Simulation summary

crystal, space group, system, functional, remark, ΔE_sub [eV]
Ag2SnSTe2, Cm, "bismuth replacing tellurium, 1/12 substitution", TM, doubtful: it includes the strain energy of another functional's geometry, 1.08
V3Ni, Pm-3n, "Nb substituting for V, 1 in 24", r2SCAN, -, 0.40
MgAu6, P4/mmm, "indium replacing gold (8-fold site), 1/24 substitution", r2SCAN, -, -0.68
Hf2Rh, Fd-3m, "Zr substituting for Hf (6-fold site), 1 in 16", optB88-vdW, doubtful: it includes the strain energy of another functional's geometry, 0.09
SrMgZnGa2, I-4m2, "Li substituting for Ga, 1 in 10", r2SCAN, -, 1.12
Zn2SiO4, I-42d, "carbon replacing zinc, 1/8 substitution", HSE06, -, 7.14
foordite SnNb2O6, -, "tantalum replacing niobium, 1/8 substitution", PET-MAD-S 1.6 (machine-learned potential), -, -0.72
RuSi4P4, P1, "Pb substituting for Si (site 2 of 4), 1 in 16", PBEsol, doubtful: the cell isn't fully relaxed, 1.86
Zn7S6Te, P1, "chlorine replacing sulfur (site 5 of 6), 1/12 substitution", r2SCAN+SOC, -, 1.92
TaS2, R-3m, "Li substituting for Ta, 1 in 8", r2SCAN, doubtful: it includes the strain energy of another functional's geometry, 1.17
Sc5AsTe5, C2/m, "lutetium replacing scandium (site 3 of 3), 1/20 substitution", WC, doubtful: it includes the strain energy of another functional's geometry, 0.00
Ti3SiGe2, P63/mmc, "niobium replacing titanium (next to 6 Ge), 1/18 substitution", PET-OMat-S (machine-learned potential), -, 0.50
zinc-blende BeS, -, "iridium replacing beryllium, 1/27 substitution", HSE06, -, 4.34
YNi4Zn8, C2/m, "palladium replacing nickel, 1/8 substitution", r2SCAN+rVV10, -, -0.43
Fe2Al3Si, Fd-3m, "Ga substituting for Si, 1 in 4", LDA, doubtful: it includes the strain energy of another functional's geometry, 1.00
Ga2S2Te, I41md, "arsenic replacing tellurium, 1/6 substitution", LDA, doubtful: it includes the strain energy of another functional's geometry, 1.46
Li2SrSnSe4, I-42m, "magnesium replacing lithium, 1/8 substitution", LDA, doubtful: it includes the strain energy of another functional's geometry, 0.96
MgAgAs-type TiPtGe, -, "magnesium replacing titanium, 1/8 substitution", rSCAN, doubtful: it includes the strain energy of another functional's geometry, 1.68
Ta2NbN3, P63/mmc, "antimony replacing tantalum, 1/16 substitution", HSE06, -, 6.28
ordered Mg0.5Zn0.5Zr2, P4/mmm, "titanium replacing zirconium (next to 4 Mg and 8 Zr), 1/16 substitution", PBEsol, -, 0.25
Fe3Co4Ni5, P2/m, "platinum replacing nickel (site 1 of 3), 1/10 substitution", r2SCAN, -, -0.27
TiGe3O8, Pmmm, "gallium replacing germanium (site 2 of 3), 1/9 substitution", SevenNet-0 (machine-learned potential), -, 0.74
Nb2CSe2, -, "P substituting for C in a sheet, 1 in 9", SG4, doubtful: it includes the strain energy of another functional's geometry, 0.37
rhombohedral BaBiO3, -, "lead replacing bismuth (site 1 of 2), 1/6 substitution", HSE06, doubtful: it includes the strain energy of another functional's geometry, 0.77